Calculated properties

formula; symmetry; system; method; density of states N(E) averaged over approximately EF ± 0.4 eV [states/eV per atom]
tetragonal CaZrCu2; P4/mmm, No. 123; neutral vacancy on the Cu sublattice, 32-atom cell; DFT (PBEsol); 0.818